Nb2Mo2CN2 (Imm2); r2SCAN meta-GGA; formation energy from the elements: -0.62 eV per atom
Mo2PtPd3 (Pmm2); HSE06 hybrid DFT; formation energy from the elements: -0.20 eV per atom
ScInN2 (R-3m); WC (remark: doubtful: it includes the strain energy of another functional's geometry); formation energy from the elements: -1.15 eV per atom
SrSnO2 (Pmmn); r2SCAN meta-GGA; formation energy from the elements: -2.15 eV per atom
SnGe4Si (Imm2); MS2 (remark: doubtful: it includes the strain energy of another functional's geometry); formation energy from the elements: 0.07 eV per atom
MoPtNi2 (Pmm2); BLYP (remark: doubtful: it includes the strain energy of another functional's geometry); formation energy from the elements: -0.03 eV per atom
A15 W3Si; MS-PBEl; formation energy from the elements: -0.03 eV per atom
beta-lutetium disilicate; N12 (remark: doubtful: it includes the strain energy of another functional's geometry); formation energy from the elements: -3.27 eV per atom